DFT results

isotropic Eliashberg theory in PBEsol, with spin-orbit coupling gives B2 MgTl (space group Pm-3m, #221) a superconducting critical temperature T<sub>c</sub> (isotropic Migdal–Eliashberg, SOC included) of 2.0 K.
isotropic Eliashberg theory in PBEsol, with spin-orbit coupling gives Li<sub>3</sub>MgPb<sub>4</sub> (space group Im-3m, #229) a superconducting critical temperature T<sub>c</sub> (isotropic Migdal–Eliashberg, SOC included) of 3.9 K.
isotropic Eliashberg theory in PBEsol, with spin-orbit coupling gives BaSrAu<sub>2</sub>Sb<sub>2</sub> (space group P-6m2, #187) a superconducting critical temperature T<sub>c</sub> (isotropic Migdal–Eliashberg, SOC included) of 0.0 K.